First-principles data

NaZrS2 in R-3m, #166, (11-20)-oriented surface, 3.6 Å slab; TM (remark: doubtful: it includes the strain energy of another functional's geometry); surface energy σ 0.85 J m-2
K2TlCl3 in Immm, #71, (001)-oriented surface, 6.7 Å slab; DFT-r2SCAN; surface energy σ 0.31 J m-2